Simulation summary

1. O vacancy near the amorphous HfO2/amorphous SiO2 interface, z = 5.5 Å into a-HfO2 (z = 0 at interface 1), bonding neighbors: 3 Hf: DFT-HSE06 (remark: one site in one model; this method missed its lab check) +1/0 CTL referenced to the VBM of amorphous HfO2 4.35 eV, depth of the (+1/0) defect level below the conduction band edge of amorphous HfO2 1.21 eV, +1/0 CTL referenced to the VBM of amorphous SiO2 5.09 eV, depth of the (+1/0) defect level below the conduction band edge of amorphous SiO2 2.38 eV
2. interstitial H near the interface of amorphous HfO2 on amorphous Al2O3, 1.4 Å into the amorphous Al2O3 from interface 2, bonded to 1 O at charge +1, bonded to 2 Hf at charge -1: DFT-r2SCAN (remark: one site in one model; a metastable level in HSE06; the H stays a proton, with its electrons on the stack's own atoms; not converged with the cell's size; its depth differs with its charge; the same calculation in HSE06 missed its lab check) 0/-1 CTL referenced to the VBM of amorphous HfO2 1.12 eV